Q: What does r²SCAN-L give for a neutral palladium vacancy (14-fold site) in AlGa2Pd4Ca (R-3m) (32-atom cell, from the pure elements) (remark: doubtful: it includes the strain energy of another functional's geometry)?
A: The formation energy is 1.53 eV.

Task: estimate the PBEsol result for B2 cobalt aluminide.
Answer: average volume per atom 11.2 A^3/atom

Q: What does HSE12s give for GaMgCa6 (C2/m)?
A: The density of electronic states g(E) within roughly 0.4 eV on either side of the Fermi level is 0.671 states/eV per atom.

Task: estimate the rVV10 result for phosphorus replacing sulfur (next to 3 Pt) in Pt3Sn2S2Se8 (P3m1) (1 in 6).
Answer: energy of substitution 0.43 eV

Q: What does optPBE-vdW give for MoTi2Mg (P4/mmm)?
A: The lowest optical-branch frequency at the BZ center (negative for an imaginary mode) is 124.8 1/cm.

Task: estimate the r²SCAN+rVV10 result for a neutral Ti-on-Al antisite in Ti2Al (P63/mmc) (36-atom cell).
Answer: density of electronic states g(E) within roughly 0.4 eV on either side of the Fermi level 0.979 states/eV per atom

Q: What does r²SCAN+SOC give for the (010) surface of KAu3Sn3 (Pmmn) (11.5 Å film)?
A: The workfunction is 4.09 eV.

Task: estimate the r²SCAN+SOC result for the (0001) Rh3Ta surface (R-3m) (11.0 Å film).
Answer: density of electronic states g(E) within roughly 0.2 eV on either side of the Fermi level 0.930 states/eV per atom

Task: estimate the rev-vdW-DF2 result for a (110)-cut slab of InPtY2 (about 10 Å thick (on the ordered crystal's own axes)).
Answer: density of electronic states g(E) within roughly 0.2 eV on either side of the Fermi level 0.677 states/eV per atom

Task: estimate the HSE06 result for Fe4P2O11 (P-1) (remark: not the ground state).
Answer: maximum spin magnetic moment on a single atom 4.277 μ_B

Task: estimate the r²SCAN result for calcium replacing magnesium in Cu4La2MgSi3 (P-4m2) (1 in 4).
Answer: density of electronic states g(E) within roughly 0.4 eV on either side of the Fermi level 0.419 states/eV per atom

Q: What does r²SCAN give for Cd2AgCu3Ge2S4Se4 (C2)?
A: The electron effective mass m* is 0.09 m₀.

Q: What does r²SCAN+D3(BJ) give for an atomically thin sheet of scandium thiophosphate (P-1) (2 layers)?
A: The electron affinity (EA) is 4.54 eV.

Q: What does PBEsol give for PdNaKS2 (Cmc2_1) (remark: doubtful)?
A: The direction-averaged hole mass mh (harmonic mean) is 2.184 m₀.

Q: What does HSE06 give for the (100) surface of RbMgMnCl6 (C2) (9.8 Å film)?
A: The calculated band-gap energy is 1.79 eV.

Task: estimate the PET-OMat-S (machine-learned potential) result for Al7Rh8Sb (I4/mmm) (close pair).
Answer: defect pairing energy (negative when pairing is favourable) -0.253 eV

Q: What does HSE06 give for the (010) SnHgAg2S3Te surface (Cm) (16.3 Å film)?
A: The avg. NN distance rNN is 2.488 Å, the film thickness (nucleus to nucleus) is 16.48 Å and the minimum distance between any two atoms is 2.340 Å.

Q: What does DD-r²SCANH give for a neutral potassium vacancy (site 1 of 2) in BiNb2K3O9 (P-3m1) (30-atom cell)?
A: The calculated occupied-unoccupied gap is 0.000 eV, the net μ_spin per cell is 1 μ_B and the maximum spin magnetic moment on a single atom is 0.139 μ_B.

Task: estimate the LDA result for niobium replacing tungsten in ditungsten boride (I4/mcm) (1 in 16).
Answer: density of electronic states g(E) within roughly 0.4 eV on either side of the Fermi level 0.547 states/eV per atom

Task: estimate the SCAN+rVV10 result for the (110) surface of Mg2ZrTi (P4mm) (8.4 Å film) (remark: doubtful: it includes the strain energy of another functional's geometry).
Answer: surface energy γ 1.46 J/m2

Q: What does HSE06 give for GaZn7Pd4La (Cm) (close pair) (remark: doubtful: the cells may differ in a second way, such as a distortion that only some of them made, so their differences needn't come from the stated change)?
A: The density of electronic states g(E) within roughly 0.4 eV on either side of the Fermi level is 0.373 states/eV per atom.

Q: What does HSE06 give for CsRbAuP (Ama2)?
A: The average volume per atom is 33.9 A^3/atom.

Task: estimate the PBEsol result for ThNa2F6 (P-31m).
Answer: calculated band-gap energy 6.85 eV

Task: estimate the HSE06 result for the (100) AuPd2Y2 surface (P4/mbm) (3.7 Å film) (remark: doubtful).
Answer: workfunction 3.71 eV